Q: What does DFT (r2SCAN) give for HgGa2S4 in I-42m?
A: The ionisation energy of a hydrogen-like donor is 30.1 meV, the donor Bohr radius is 22.3 Å and the effective static dielectric constant seen by a point charge is 10.7.

Q: What does hybrid DFT (HSE06) give for Ca$_3$GeS$_4$ in Pmn2$_1$?
A: The theoretical bandgap energy is 1.69 eV.